Simulation summary

Within r2SCAN+rVV10 on rev-vdW-DF2 geometries, an ordered monolayer of the sulfonic acid C12H26O3S (R-SO3H → RSO3* + ½ H2, R = dodecyl) on bare Co(0001) (3.17 molecules per nm², 1 per cell) (remark: not checked against measurements; uncertain by about 0.2 μB) is found to have a change in the ferromagnetic slab's spin moment on coating of 0.6 μB per molecule.